According to r2SCAN, a stack of orthorhombic Hf0.5Zr0.5O2 between W(001) electrodes (interface (2)) (remark: one small model of the interface) has an area-normalized count of W–O bonds linking electrode and oxide of 9.0 per nm², an average length of interfacial W-O bonds between electrode and oxide of 1.98 Å, an area-normalized count of W–Zr bonds linking electrode and oxide of 1.5 per nm² and an average length of interfacial W-Zr bonds between electrode and oxide of 3.34 Å.